Simulation summary

- Co5W (Cmmm), +2.4% (001) biaxial strain, out-of-plane dimension fixed: PBEsol+DMFT calculated band gap 0.00 eV
- RuWTi2N4 (P-6m2): HISS average volume per atom 9.7 Å3/atom
- Pd3Sb (Pm-3m): revTPSS DOS within ~0.2 eV of EF 0.739 states/eV per atom, average vF 3.859 10⁵ m/s
- PbSiGe2 (Amm2): r²SCAN+rVV10 DOS within ~0.2 eV of EF 0.056 states/eV per atom
- PdZrF6 (R-3), at 3 GPa: r²SCAN+rVV10 DOS within ~0.2 eV of EF 1.097 states/eV per atom
- Ag3P11 (Cm): DFT (r2SCAN) shortest Ag–X distance (X in the first shell) 2.480 Å, longest Ag–neighbour distance in the first coordination sphere 2.612 Å
- Bi2FeSrO6 (R3), uud spin arrangement: DFT (r2SCAN) maximum local spin moment 4.002 μB, energy referenced to the calculation started from parallel spins 5.787 meV per Fe atom
- ReMoS4 (Pmmn): HSE06+D3(BJ) average volume per atom 16.5 Å3/atom